DFT results

r²SCAN with HSE06 band edges run on HfO2 in No. 137, vanadium-for-Hf substitution (remark: a charge may not be stable; such peaks were too low in GaN; this method missed its lab check on levels) finished: emission peak if radiative (electron capture at charge 0) = 1.96 eV